Calculated properties

UV₂Al₂₀ [Fd3̄m]
functional: DFT (r2SCAN)
calculated band-gap energy: 0.00 eV

Li₆TeO₆ [R3̄]
functional: DFT (r2SCAN)
calculated band-gap energy: 3.90 eV

Ag₂TcCl₆ [R3̄]
functional: hybrid DFT (HSE06)
calculated band-gap energy: 2.62 eV

Th₂N₂Po [I4/mmm]
functional: hybrid DFT (HSE06)
calculated band-gap energy: 1.96 eV